Simulation summary

Crystal & System & Functional & Remark & d_TS(P–O) of the bond cleaved in the reaction [Å] & Lower bound on ν_imag of the transition state [cm⁻¹] & Zero-point vibrational energy correction to the reaction barrier [eV] \\
\hline
clean ruthenium (0001) surface & reaction 2 PC8H18O3* → P2C16H34O5* + H2O* at a full inhibitor layer of octylphosphonic acid (bound by OctPO3H2 → PC8H18O3* + ½ H2; 5.7 per nm²), simulation cell cross-section 1.57 nm² & r²SCAN+rVV10 & the reference surface relaxed to a lower form & 2.47 & 185 & -0.04 \\